Computed values

formula, symmetry, system, theory, remark, cleavage energy E_cl [J/m2]
AuBr₄Tl, "C2/m, monoclinic", "two-dimensional crystal, number of layers: 3", r2SCAN+rVV10, -, 0.23
GeScTe₃, "P2₁/m, monoclinic", "two-dimensional crystal, number of layers: 2", DFT-LDA, -, 0.26
In3Ga3STe5, Cm, "sheet, 2 layers", rVV10, -, 0.34
ordered Zr₀.₅Ti₀.₅S₂, "P2/m, monoclinic", "two-dimensional crystal, 1-layer slab", BEEF-vdW, -, 0.23
At₂Br, "C2, monoclinic", "two-dimensional crystal, number of layers: 2", rVV10, -, 0.32
AlSe, "P6₃mc, hexagonal", "two-dimensional crystal, 1-layer slab", BLYP+D3(BJ), -, 0.55
Hf₂S₈SnZr, "Pm, monoclinic", "two-dimensional crystal, 1-layer slab", rev-vdW-DF2, -, 0.30
F₂O₆P₂Sn, "P3̄, trigonal", "two-dimensional crystal, number of layers: 2", DFT-LDA, -, 0.30
Se₁₀Sn₃V₂, "C2/m, monoclinic", "two-dimensional crystal, 1-layer slab", rVV10, -, 0.39
MoSe₄Zr, "Cm, monoclinic", "two-dimensional crystal, number of layers: 2", rVV10, -, 0.47
InSbS, C2/m, "sheet, 4 layers", HSE06+D3, -, 0.23
CuMnTe₃Y, "Cmcm, orthorhombic", "two-dimensional crystal, number of layers: 2", rVV10, -, 0.38
ordered AgBr₀.₅Cl₁.₅, "Pm, monoclinic", "two-dimensional crystal, number of layers: 2", DFT-LDA, -, 0.21
Sb2Se3, P21/c, "sheet, 1 layer", rVV10, -, 0.44
Br₆CoMg₂, "P3̄1m, trigonal", "two-dimensional crystal, number of layers: 2", rev-vdW-DF2, "doubtful: the run may have ended in a false, metastable or unconverged electronic or spin state", 0.32
CaGe2P2, R-3m, "sheet, 2 layers", rVV10, -, 0.71
ZnPS3, R-3, "sheet, 1 layer", BEEF-vdW, -, 0.21
HfS₆SnV, "Cm, monoclinic", "two-dimensional crystal, number of layers: 2", rVV10, -, 0.40
HfSe₃Te₃Zr₂, "Cm, monoclinic", "two-dimensional crystal, 1-layer slab", rVV10, -, 0.39
GeSSeSn, "P2₁/m, monoclinic", "two-dimensional crystal, 1-layer slab", DFT-LDA, -, 0.38
ClOSc, "Pmmn, orthorhombic", "two-dimensional crystal, number of layers: 2", HSE06+D3, -, 0.16
Br₂Ti, "C2/m, monoclinic", "two-dimensional crystal, number of layers: 2", r2SCAN+D3(BJ), -, 0.30
Br₂NbSe₂, "C2/m, monoclinic", "two-dimensional crystal, number of layers: 2", HSE06+D3, -, 0.20
ClScSe, "Pmmn, orthorhombic", "two-dimensional crystal, number of layers: 3", rVV10, -, 0.30